| compound | system | functional | remark | Bader net atomic charge (NAC) of Ti [e] | net Bader charge of all ligands [e] | Δz(Ti), outward positive [angstrom] | shortest Ti-surface bond distance, d_min [angstrom] | number of surface atoms still bonded to the Ti atom |
|---|---|---|---|---|---|---|---|---|
| clean rutile TiO2(110) surface | top Ti atom (originally bonded to 5 O) carrying 2 CH3COO (the surface has 2 H on its O atoms), A = 1.15 nm² per surface cell | r2SCAN+rVV10 | a state may be metastable; sensitive to the slab's thickness | 2.35 | -1.25 | 0.75 | 1.92 | 4 |